Computed values

When gaseous TeO2Cl (name: chlorodioxotellurium) is calculated with CCSD(T)//ωB97X-D3(BJ) (remark: not checked against measurements), the vertical ionization potential is 10.87 eV, the adiabatic ionization energy (AIE) including structural rearrangement of the cation is 9.32 eV, the electron affinity at the fixed neutral geometry is 4.26 eV and the vertical electron detachment energy of the anion is 4.67 eV.
We ran ωB97M-V//ωB97X-D3(BJ) on gaseous SiH2(NHtBu) (name: (tert-butylamido)dihydridosilicon) (remark: not checked against measurements) and found that its vertical ionization potential is 7.01 eV, its adiabatic IP is 6.11 eV, its electron affinity at the fixed neutral geometry is 0.36 eV, its adiabatic electron affinity (AEA) is 1.17 eV and its vertical electron detachment energy of the anion is 1.88 eV.
When gaseous SnCl3(OPh) (name: trichloro(phenoxo)tin) is calculated with B2GP-PLYP-D3(BJ)//ωB97X-D3(BJ) (remark: not checked against measurements), the vertical ionization potential is 8.89 eV, the adiabatic IP is 8.26 eV, the electron affinity at the fixed neutral geometry is 1.19 eV, the adiabatic electron affinity (AEA) is 2.45 eV and the vertical electron detachment energy of the anion is 3.67 eV.
We ran r2SCAN-D4//ωB97X-D3(BJ) on gaseous Zr(SiMe3)Cl3 (name: trichloro(trimethylsilyl)zirconium) (remark: not checked against measurements) and found that its vertical ionization potential is 8.19 eV, its adiabatic IP is 7.62 eV, its electron affinity at the fixed neutral geometry is 0.99 eV, its adiabatic electron affinity (AEA) is 1.50 eV and its vertical electron detachment energy of the anion is 1.88 eV.
We ran r2SCAN-D4//ωB97X-D3(BJ) on gaseous ReBr2 (name: rhenium dibromide) (remark: not checked against measurements) and found that its vertical ionization potential is 8.79 eV, its adiabatic IP is 8.48 eV, its electron affinity at the fixed neutral geometry is 1.96 eV, its adiabatic electron affinity (AEA) is 1.97 eV and its vertical electron detachment energy of the anion is 2.00 eV.
We ran B2GP-PLYP-D3(BJ)//ωB97X-D3(BJ) on gaseous SiH3(SH) (name: (sulfanyl)silane) (remark: not checked against measurements) and found that its vertical ionization potential is 9.90 eV and its adiabatic IP is 9.59 eV.
We ran CCSD(T)//ωB97X-D3(BJ) on gaseous RhF3 (name: rhodium trifluoride) (remark: not checked against measurements) and found that its vertical ionization potential is 11.64 eV and its electron affinity at the fixed neutral geometry is 3.09 eV.
We ran PBE0-D3(BJ)//ωB97X-D3(BJ) on gaseous CoCl2 (name: cobalt dichloride) (remark: not checked against measurements) and found that its vertical ionization potential is 10.46 eV, its adiabatic IP is 10.39 eV, its electron affinity at the fixed neutral geometry is 2.38 eV, its adiabatic electron affinity (AEA) is 2.42 eV and its vertical electron detachment energy of the anion is 2.62 eV.
We ran r2SCAN-D4//ωB97X-D3(BJ) on gaseous PbBr3 (name: lead tribromide) (remark: not checked against measurements) and found that its vertical ionization potential is 9.34 eV, its adiabatic ionization energy (AIE) including structural rearrangement of the cation is 8.63 eV, its electron affinity at the fixed neutral geometry is 3.87 eV, its adiabatic electron affinity (AEA) is 4.43 eV and its vertical electron detachment energy of the anion is 4.54 eV.
When gaseous SeH(SH) (name: hydrido(sulfanyl)selenium) is calculated with B2GP-PLYP-D3(BJ)//ωB97X-D3(BJ) (remark: not checked against measurements), the vertical ionization potential is 9.52 eV, the adiabatic IP is 8.69 eV, the adiabatic electron affinity (AEA) is 0.92 eV and the vertical electron detachment energy of the anion is 2.13 eV.
When gaseous InH2(AsH3) (name: (arsine)dihydridoindium) is calculated with ωB97M-V//ωB97X-D3(BJ) (remark: not checked against measurements), the vertical ionization potential is 6.71 eV, the adiabatic IP is 5.86 eV, the electron affinity at the fixed neutral geometry is 0.72 eV, the adiabatic electron affinity (AEA) is 1.33 eV and the vertical electron detachment energy of the anion is 1.82 eV.
When gaseous SO (name: sulfur monoxide) is calculated with CCSD(T)//ωB97X-D3(BJ) (remark: not checked against measurements), the vertical ionization potential is 10.31 eV, the adiabatic IP is 10.26 eV, the electron affinity at the fixed neutral geometry is 0.89 eV and the vertical electron detachment energy of the anion is 1.21 eV.
When gaseous Sr(C5Me5) (name: (pentamethylcyclopentadienyl)strontium) is calculated with ωB97M-V//ωB97X-D3(BJ) (remark: not checked against measurements), the vertical ionization potential is 4.63 eV, the adiabatic IP is 4.57 eV, the electron affinity at the fixed neutral geometry is 0.73 eV, the adiabatic electron affinity (AEA) is 0.84 eV and the vertical electron detachment energy of the anion is 0.84 eV.
When gaseous Mo(EtCp)(NO) (name: (ethylcyclopentadienyl)(nitrosyl)molybdenum) is calculated with ωB97M-V//ωB97X-D3(BJ) (remark: not checked against measurements; a ground state's spin is unsure; spin-contaminated), the vertical ionization potential is 6.45 eV and the adiabatic IP is 6.19 eV.
When gaseous HfCl3(NH2) (name: amidotrichlorohafnium) is calculated with B2GP-PLYP-D3(BJ)//ωB97X-D3(BJ) (remark: not checked against measurements), the vertical ionization potential is 10.42 eV, the adiabatic IP is 9.80 eV, the electron affinity at the fixed neutral geometry is -0.11 eV, the adiabatic electron affinity (AEA) is 0.62 eV and the vertical electron detachment energy of the anion is 2.09 eV.
When gaseous SiF2(SH) (name: difluoro(sulfanyl)silicon) is calculated with ωB97M-V//ωB97X-D3(BJ) (remark: not checked against measurements), the vertical ionization potential is 9.09 eV, the adiabatic IP is 7.80 eV, the electron affinity at the fixed neutral geometry is 1.58 eV, the adiabatic electron affinity (AEA) is 2.44 eV and the vertical electron detachment energy of the anion is 3.05 eV.
We ran ωB97M-V//ωB97X-D3(BJ) on gaseous Zn(OH)(dmap) (name: (1-dimethylamino-2-propoxo)(hydroxo)zinc) (remark: not checked against measurements) and found that its vertical ionization potential is 8.85 eV and its adiabatic ionization energy (AIE) including structural rearrangement of the cation is 7.97 eV.
We ran r2SCAN-D4//ωB97X-D3(BJ) on gaseous Ta(NtBu)(NH2)2 (name: diamido(tert-butylimido)tantalum) (remark: not checked against measurements) and found that its vertical ionization potential is 6.84 eV, its adiabatic IP is 6.24 eV, its electron affinity at the fixed neutral geometry is 0.34 eV, its adiabatic electron affinity (AEA) is 0.41 eV and its vertical electron detachment energy of the anion is 0.40 eV.
We ran r2SCAN-D4//ωB97X-D3(BJ) on gaseous La(OMe) (name: methoxolanthanum) (remark: not checked against measurements; not a one-electron transition, so may not be a spectrum's first strong band) and found that its vertical ionization potential is 5.27 eV.
When gaseous Cr(CO)2 (name: dicarbonylchromium) is calculated with PBE0-D3(BJ)//ωB97X-D3(BJ), the vertical ionization potential is 6.06 eV and the adiabatic IP is 5.74 eV.
We ran r2SCAN-D4//ωB97X-D3(BJ) on gaseous Cu(OiPr) (name: isopropoxocopper) (remark: not checked against measurements) and found that its vertical ionization potential is 8.13 eV, its adiabatic IP is 8.04 eV, its electron affinity at the fixed neutral geometry is 1.17 eV, its adiabatic electron affinity (AEA) is 1.22 eV and its vertical electron detachment energy of the anion is 1.37 eV.
When gaseous AlMe(NMe2)2 (name: bis(dimethylamido)(methyl)aluminium) is calculated with PBE0-D3(BJ)//ωB97X-D3(BJ), the vertical ionization potential is 7.45 eV.
When gaseous Ir(chd) (name: (1,3-cyclohexadiene)iridium) is calculated with r2SCAN-D4//ωB97X-D3(BJ) (remark: not checked against measurements), the vertical ionization potential is 6.37 eV, the adiabatic IP is 6.17 eV, the electron affinity at the fixed neutral geometry is 0.56 eV, the adiabatic electron affinity (AEA) is 0.73 eV and the vertical electron detachment energy of the anion is 0.81 eV.
When gaseous HCO (name: formyl radical) is calculated with CCSD(T)//ωB97X-D3(BJ) (remark: not checked against measurements), the vertical ionization potential is 9.22 eV, the adiabatic electron affinity (AEA) is 0.31 eV and the vertical electron detachment energy of the anion is 0.56 eV.